First-principles data

Q: What does r2SCAN (VASP, on a learned potential's structure, cutoff ev: 450, mesh ang: 45, semicore: True) give for the Ru (10-15) grain boundary (structure 2)?
A: The grain boundary energy is 1.917 J/m².

Task: estimate the r2SCAN (VASP, on a learned potential's structure, cutoff ev: 450, mesh ang: 45, semicore: True) result for a Σ11(332) grain boundary in Mo.
Answer: grain boundary energy 1.951 J/m²

Q: What does r2SCAN (VASP, on a learned potential's structure, cutoff ev: 450, mesh ang: 32) give for a Σ13(320) grain boundary in Cu?
A: The grain boundary energy is 0.841 J/m².